Computed values

1. ZrO2 (space group Pca21), Pt_i defect: r2SCAN meta-GGA (remark: the spin is unsure; a lower state may be missing; this charge state isn't settled) local moment on the Pt atom (charge +5, in its PAW sphere) 0.02 μB